{"formula": "cubic HoTe (100)/tetragonal Rb2CaH4 (001) interface", "xc": "r²SCAN+rVV10", "remark": "this method failed a lab check: work of separation", "work of separation [J/m²]": 0.48}
{"formula": "interface between K (110) and baddeleyite-structured ZrO2 (001)", "xc": "r²SCAN+rVV10 with HSE06 band edges", "electron barrier [eV]": 0.44}
{"formula": "interface between Ir (001) and Ni2B (101)", "xc": "r²SCAN+rVV10", "work of separation [J/m²]": 4.99, "work of adhesion (at most twice the metal's surface energy) [J/m²]": 4.99, "contact angle [degrees]": 66, "spacing [Å]": 1.59}
{"formula": "P63/mmc NiSb(0001) on Fm-3m TmN(100)", "xc": "r²SCAN+rVV10", "remark": "this method failed a lab check: work of separation", "work of separation [J/m²]": 2.25}
{"formula": "interface between Cu3Au (111) and CaCO3 (10−14)", "xc": "r²SCAN+rVV10 with HSE06 band edges", "electron barrier [eV]": 3.78}
{"formula": "Ni2Si/Cd2SeTe (001) Schottky junction", "xc": "r2SCAN", "interface energy [J/m²]": 1.37}
{"formula": "scandium substituted for gallium or indium at the interface between In0.5Ga0.5P and the GaAs(001) substrate", "case": "areal density 1.56 × 10¹⁴ cm⁻²", "xc": "r2SCAN", "energy relative to the main interface site (in place of Ga, in the interior of GaAs) [eV]": 0.37, "energy relative to the main interface site (in place of Ga, in the eighth atomic layer of GaAs) [eV]": 0.36, "energy relative to the main interface site (in place of Ga, in the fourth atomic layer of GaAs) [eV]": 0.33, "energy relative to the main interface site (in place of Ga, in the second atomic layer of GaAs) [eV]": 0.26, "energy relative to the main interface site (in place of In, in the first atomic layer of In0.5Ga0.5P) [eV]": 0.18, "energy relative to the main interface site (in place of Ga, in the first atomic layer of In0.5Ga0.5P) [eV]": 0.00}
{"formula": "InAs0.125Sb0.875/In0.9375Al0.0625Sb on InSb(001)", "xc": "HSE06 with spin–orbit coupling", "remark": "a layer has next to no gap", "electron barrier from the first layer into the second [eV]": 0.247, "hole barrier from the first layer into the second [eV]": 0.009, "calculated first layer's gap [eV]": -0.097, "calculated second layer's gap [eV]": 0.160}